Simulation summary

LiNbIrIn (F-43m) by PBEsol+DMFT => largest lasting magnetic moment of any d shell in the paramagnetic regime 0.000 μB, largest unscreened (instantaneous) d-shell local moment 1.733 μB
Lu2Mn3NiGe4 (C222) by PBEsol+DMFT => largest lasting magnetic moment of any d shell in the paramagnetic regime 2.285 μB, largest unscreened (instantaneous) d-shell local moment 2.798 μB
TbCo2Si2 (I4/mmm) by PBEsol+DMFT => largest lasting magnetic moment of any d shell in the paramagnetic regime 0.114 μB, largest unscreened (instantaneous) d-shell local moment 1.373 μB, mass enhancement factor 1.228
TaMoGa (I4mm) by PBEsol+DMFT => largest lasting magnetic moment of any d shell in the paramagnetic regime 0.031 μB, largest unscreened (instantaneous) d-shell local moment 1.728 μB, mass enhancement factor 1.061
Mg4MnSe2Te3 (Imm2), lattice fixed to that of Cd4MnSe2Te3 by PBEsol+DMFT => largest lasting magnetic moment of any d shell in the paramagnetic regime 4.842 μB, largest unscreened (instantaneous) d-shell local moment 4.859 μB
MoP2 (molybdenum diphosphide) (C2/m), under biaxial strain of -3% in the (001) plane by PBEsol+DMFT => largest lasting magnetic moment of any d shell in the paramagnetic regime 0.051 μB, largest unscreened (instantaneous) d-shell local moment 1.704 μB, mass enhancement factor 1.059
In2MnZnF6 (Fm-3m), -2% biaxial strain in the (110) plane by PBEsol+DMFT => largest lasting magnetic moment of any d shell in the paramagnetic regime 4.909 μB, largest unscreened (instantaneous) d-shell local moment 4.918 μB
TiTaWMo (Cmm2) by PBEsol+DMFT => largest lasting magnetic moment of any d shell in the paramagnetic regime 0.208 μB, largest unscreened (instantaneous) d-shell local moment 1.749 μB, mass enhancement factor 1.104
TiP-type molybdenum monocarbide, under 8 GPa pressure by PBEsol+DMFT => largest lasting magnetic moment of any d shell in the paramagnetic regime 0.098 μB, largest unscreened (instantaneous) d-shell local moment 1.723 μB, mass enhancement factor 1.087
2H-niobium(IV) sulfide by PBEsol+DMFT => largest lasting magnetic moment of any d shell in the paramagnetic regime 0.247 μB, largest unscreened (instantaneous) d-shell local moment 1.691 μB, mass enhancement factor 1.170
paramontroseite vanadium(IV) oxide, under biaxial strain of -1% in the (001) plane by PBEsol+DMFT => largest lasting magnetic moment of any d shell in the paramagnetic regime 0.691 μB, largest unscreened (instantaneous) d-shell local moment 1.588 μB, mass enhancement factor 2.063
CoPt3 (C2/m) by PBEsol+DMFT => largest lasting magnetic moment of any d shell in the paramagnetic regime 1.682 μB, largest unscreened (instantaneous) d-shell local moment 1.939 μB, mass enhancement factor 3.017
Mn (elemental manganese) (Pm-3n) by PBEsol+DMFT => largest lasting magnetic moment of any d shell in the paramagnetic regime 0.649 μB, largest unscreened (instantaneous) d-shell local moment 2.109 μB, mass enhancement factor 1.768
SrMn2P2 (P-3m1), lattice fixed to that of CaMn2P2 by PBEsol+DMFT => largest lasting magnetic moment of any d shell in the paramagnetic regime 1.558 μB, largest unscreened (instantaneous) d-shell local moment 2.426 μB, mass enhancement factor 3.159
NiAuPb2 (P-3m1) by PBEsol+DMFT => largest lasting magnetic moment of any d shell in the paramagnetic regime 0.104 μB, largest unscreened (instantaneous) d-shell local moment 0.972 μB, mass enhancement factor 1.234
1T-PdSe2 (P-3m1) by PBEsol+DMFT => largest lasting magnetic moment of any d shell in the paramagnetic regime 0.032 μB, largest unscreened (instantaneous) d-shell local moment 0.953 μB, mass enhancement factor 1.035